Computed values

- MnIr2Ga4 [R-3m], Mössbauer hyperfine parameters of 193Ir: DFT-r2SCAN isomeric shift of iridium referred to Ir metal 0.23 mm/s